First-principles data

O₅SrZr₂ (space group Cmmm); r2SCAN meta-GGA; calculated smallest direct gap 3.61 eV